Computed values

Q: What does HSE12s+SOC give for a neutral Al-on-Ge antisite in Ca3ZnAl3Ge2 (space group P-62m) (27-atom cell)?
A: The DOS within ~0.4 eV of E$_F$ is 0.251 states/eV per atom.

Task: estimate the r2SCAN+SOC result for Ca3LaPt8 (space group P1).
Answer: DOS within ~0.4 eV of E$_F$ 0.566 states/eV per atom

Task: estimate the DFT (LDA) result for a hafnium-for-lead substitution in lead(IV) oxide (space group Pnma, #62) (1/8 substitution) (remark: doubtful: the average over energy may be far from the value at the Fermi level itself, and can even change the other way).
Answer: DOS within ~0.4 eV of E$_F$ 0.410 states/eV per atom

Q: What does DFT-r2SCAN give for a cadmium-for-zinc substitution in InZnLa (space group P6$_3$mc, #186) (1/8 substitution)?
A: The DOS within ~0.4 eV of E$_F$ is 0.253 states/eV per atom.

Q: What does DFT-PBEsol give for the neutral strontium vacancy in Al$_4$Pt$_3$IrSr$_2$ (space group P-4m2, #115) (30 atoms/cell)?
A: The DOS within ~0.4 eV of E$_F$ is 0.405 states/eV per atom.

Task: estimate the DFT-r2SCAN result for a zirconium-for-iron substitution in L12 Pd$_3$Fe (1/8 substitution).
Answer: DOS within ~0.4 eV of E$_F$ 0.688 states/eV per atom, DOS spin polarization near E$_F$ -34.60 % and largest local magnetic moment (spin contribution) 3.635 μB

Q: What does revTPSS give for Al$_5$Nb (space group C2/c, #15) (remark: doubtful: the average over energy may be far from the value at the Fermi level itself, and can even change the other way)?
A: The DOS within ~0.4 eV of E$_F$ is 0.319 states/eV per atom.

Task: estimate the HISS result for Cu$_3$Sr$_2$O$_5$ (space group Cmmm, #65) (remark: doubtful: it relaxed to a cell whose proportions differ from the given one's by over 8%).
Answer: DOS within ~0.4 eV of E$_F$ 0.110 states/eV per atom

Task: estimate the r2SCAN+SOC result for an arsenic-for-silicon substitution in Ir$_3$Ca$_2$Si (space group R-3m, #166) (1/4 substitution).
Answer: DOS within ~0.4 eV of E$_F$ 0.626 states/eV per atom

Task: estimate the DFT-PBEsol result for a tantalum-for-niobium substitution in Heusler GaNi$_2$Nb (1/8 substitution).
Answer: DOS within ~0.4 eV of E$_F$ 0.650 states/eV per atom

Q: What does rMS-RPBEl give for neutral hydrogen in an interstitial position in PtPdSb$_2$ (space group P-3m1, #164) (36 atoms/cell)?
A: The DOS within ~0.4 eV of E$_F$ is 0.475 states/eV per atom.

Task: estimate the LAK result for Si$_3$C (space group P-3m1, #164).
Answer: DOS within ~0.4 eV of E$_F$ 0.124 states/eV per atom